DFT results

When Mg3B5C (Amm2) is calculated with PBE, the density of states within about 0.2 eV of the Fermi level is 0.152 states/eV per atom.